| Formula | Symmetry | Case | Theory | Result |
|---|---|---|---|---|
| NbV$_{0.25}$P$_{0.75}$O$_{5}$ | Pnma | chemically disordered alloy | r2SCAN | average V–O bond length 1.70 Å; average P–O bond length 1.53 Å |
| BaVAs$_{2}$O$_{8}$(110) | P2$_{1}$/c | terminated by Ba over O, from the bulk band edges | HSE06 | conduction band minimum below the vacuum level 2.7 eV |
| α-aluminum(III) oxide | - | Si-on-Al substitution neighboring a Zr-on-Al substitution | HSE06 | M$_{tot}$ (q = +2) 0 μB; M$_{tot}$ (q = 0) 0 μB; M$_{tot}$ (q = -2) 0 μB |
| Ag2Nb4O11 | R-3c | (10-14) surface, ending in 2 O over Nb2O, from the bulk band edges | HSE06 | ionization potential 7.6 eV |
| Ba$_{3}$P$_{6}$O$_{6}$N$_{8}$ | P$\bar{3}$ | S-on-N substitution, 6g site at (0.02, 0.33, 0.4) | r2SCAN with HSE06 band edges | number of unpaired electrons (q = +1) 0.00; number of unpaired electrons (q = -1) 0.00; number of unpaired electrons (q = -2) 1; number of unpaired electrons (q = -3) 0.00 |
| yttrium oxytungstate(011) | P2$_{1}$2$_{1}$2$_{1}$ | terminated by half a layer of O over O | r2SCAN | E$_{SS}$ − E$_{V}$ (filled surface states) 0.46 eV; lowest empty surface level below the bottom of the conduction band 0.17 eV; direction-averaged surface stress (tensile positive) 1.0 N/m |
| Na$_{2}$In intermetallic | C222$_{1}$ | (010) facet, terminated by 2 Na over 2 In and, on the other side, terminated by 2 In over Na | r2SCAN | average surface energy of the two slab faces 0.40 J/m²; average tensile surface stress (τ$_{11}$ + τ$_{22}$)/2 0.0 N/m |
| magnesium orthovanadate(130) | Cmce | terminated by O (out of MgO$_{2}$) over MgO (out of MgVO), half a layer of O, V (out of MgVO), O, MgO (out of MgO$_{2}$) and O, from the bulk band edges | HSE06 | conduction band minimum below the vacuum level 4.5 eV |